β-ZrF4(100), top Zr atom (originally bonded to 6 F) carrying 4 Cl (the surface has 4 F fewer), 1.54 nm² cell by r2SCAN+rVV10 (remark: a state may be metastable) => Bader charge of the Zr atom 2.61 e, total Bader charge of the ligands -2.42 e, outward displacement of the Zr atom 0.14 Å, length of the Zr atom's shortest bond to the surface 2.07 Å, number of the Zr atom's remaining bonds to the surface 3